Simulation summary

- Zn9Sc2Ca (space group C2/m): r²SCAN+SOC density of states within about 0.4 eV of the Fermi level 0.526 states/eV per atom
- TiTa2Nb5 (space group I4/mmm), V substituting for Ti, 1 in 4: r²SCAN+SOC density of states within about 0.4 eV of the Fermi level 1.446 states/eV per atom
- Ni2PtFe2Mn (space group P4mm), (110) slab, 7.4 Å slab: DFT-PBEsol (remark: not the ground state) mean distance to the nearest neighbour 2.447 Å, distance between the film's outermost nuclei 6.173 Å, shortest distance between two atoms 2.376 Å
- IrLa2MgO6, slab model of the (010) surface, slab thickness of about 8 Å: DFT-r2SCAN computed band gap 0.2 eV
- Fe2SrOSe2 (space group Pmmn), P-for-Se substitution, 1/8 substitution: DFT-HSE06 (remark: not the ground state) substitution energy 1.7 eV
- RhTi3 (space group Cmcm): DFT-HSE06 density of states within about 0.2 eV of the Fermi level 0.419 states/eV per atom
- Sc8CAs3S3 (space group R-3m), Ge-for-As substitution, 1/6 substitution: vdW-DF2 (remark: doubtful: it includes the strain energy of another functional's geometry) substitution energy 1.1 eV
- Al2Ni3PdHf2 (space group P3m1), neutral Hf on the Pd site, periodic cell with 32 atoms: mBEEF density of states within about 0.4 eV of the Fermi level 0.546 states/eV per atom